Calculated properties

compound  system  theory  remark  post-relaxation distance from the vacant lattice site to the closest Al [angstrom]
Al(111)/wz-AlN(0001)/Al(111) heterostructure under short-circuit conditions  8 cation planes thick, fcc Al strained to fit the film, abrupt single-domain model, polarized from bottom to top, with one N vacancy in the layer of cation plane 6 from the bottom, one per 58 Å², neutral cell  r²SCAN+rVV10  not checked against measurements; an electrode reconstructed  1.93